Calculated properties

rhombohedral BGaP2 (space group No. 160) / WC (remark: doubtful: the gap is so narrow that the bands may be inverted) / electron effective mass 0.31 m0
orthorhombic Li2NbO6Sb (space group No. 38) / PBE (remark: doubtful) / electron effective mass 0.83 m0
Mg2CdZnO4 (space group Pm), -0.8% biaxial strain in the (001) plane / PBE / electron effective mass 0.25 m0
monoclinic Pb6S3SeTe2 (space group No. 12) / PBE (remark: doubtful) / electron effective mass 0.15 m0
tetragonal CaHfO2S (space group No. 123) / r²SCAN / electron effective mass 0.43 m0
orthorhombic MgO8P2Si (space group No. 38) / TPSS / electron effective mass 0.49 m0
trigonal S3Se5W4 (space group No. 156), +2% biaxial strain in the (0001) plane, other dimensions held / PBE+D3(BJ) / electron effective mass 0.47 m0
cubic cesium tin bromide, -1% uniaxial strain along [110] / PBE / electron effective mass 0.14 m0
monoclinic AlCu4In3O8 (space group No. 10), +1% uniaxial strain along [001], other dimensions held / r²SCAN / electron effective mass 0.50 m0
BaSrTi2O6 (space group I4mm), +3% shear strain between [001] and [100] / PBEsol / electron effective mass 0.78 m0
monoclinic InN3ScY (space group No. 12) / PBEsol / electron effective mass 0.40 m0
Mg2SSe (space group P4/mmm), +0.75% uniaxial strain along [110] / LDA / electron effective mass 0.31 m0
rhombohedral arsenic triiodide (space group No. 148), at 1 GPa / LDA / electron effective mass 0.35 m0
rhombohedral C5GeSi4 (space group No. 160), +1.5% biaxial strain in the (0001) plane / GFN1-xTB (tight binding) / electron effective mass 0.49 m0
orthorhombic zirconium silicate (space group No. 20) / PBE / electron effective mass 0.79 m0
orthorhombic BeCdSeTe (space group No. 25) / PBE / electron effective mass 0.14 m0
tetragonal HfO6Pb2Zr (space group No. 99) / r²SCAN / electron effective mass 0.32 m0
15R-silicon carbide (space group No. 160), -1.5% biaxial strain in the (0001) plane / BLYP / electron effective mass 0.38 m0 [lab value: unstrained SiC (15R, R3m): electron mass = 1 m_e]
cubic ClO4Tl (space group No. 216) / PBE / electron effective mass 0.80 m0
monoclinic cuprous aluminum tetrachloride (space group No. 10), +1.2% uniaxial strain along [100] / PBE+D4 / electron effective mass 0.48 m0
Rb2AgSbCl6 (space group Fm-3m), +2.4% biaxial strain in the (111) plane, other dimensions held / r2SCAN+D3(BJ) / electron effective mass 0.37 m0
RbCl (space group Pm-3m), -0.5% biaxial strain in the (110) plane / PBE / electron effective mass 0.37 m0 [lab value: unstrained RbCl (Fm-3m): electron mass = 1 m_e (polaron mass, low magnetic field, approximate, cyclotron resonance)]
trigonal Al2As4InSc (space group No. 156), +1.5% biaxial strain in the (0001) plane, other dimensions held / LDA / electron effective mass 0.86 m0
orthorhombic tin monoxide (space group No. 64) / rev-vdW-DF2 / electron effective mass 0.30 m0
monoclinic Ge3Se3SnTe (space group No. 6), +1.8% shear strain between [100] and [010] / SCAN (remark: doubtful) / electron effective mass 0.23 m0
Al4As3Sb (space group R3m), at 8 GPa / r²SCAN / electron effective mass 0.31 m0
rhombohedral Al5As2P3 (space group No. 160), +1.5% biaxial strain in the (0001) plane / PBE+D3(BJ) / electron effective mass 0.34 m0
rhombohedral C2SiTi (space group No. 160) / PW91 / electron effective mass 0.80 m0
zinc-blende GeC (space group F-43m), +3% biaxial strain in the (001) plane, other dimensions held / LDA / electron effective mass 0.34 m0
cubic Ba2BiO6Sb, +2.4% biaxial strain in the (001) plane, other dimensions held / PBEsol+D3 / electron effective mass 0.29 m0
monoclinic AlGaLi2O4 (space group No. 10), at 7.5 GPa / PBE / electron effective mass 0.49 m0
monoclinic MoN2O2Ti (space group No. 12) / GLLB-SC (remark: doubtful) / electron effective mass 1.27 m0